Computed values

[HSE06] CsZnSb (No. 187): E_f = -0.47 eV per atom
[HSE06] Pb3SnSSe3 (Cm): E_f = -0.54 eV per atom
[mBEEF] Sc3Rh2 (No. 164): E_f = -0.84 eV per atom
[rVV10] K2ThI2Br4 (C2/m): E_f = -1.91 eV per atom
[LDA] Ti2VWN2 (No. 99): E_f = -0.79 eV per atom
[r2SCAN] HfNiTi2Si4 (Pm): E_f = -0.53 eV per atom
[optB88-vdW] ordered SrTe0.25Se0.75 (No. 166): E_f = -2.12 eV per atom
[SevenNet-l3i5+D3(BJ) (machine-learned potential)] SeP2O6F2 (No. 147): E_f = -1.76 eV per atom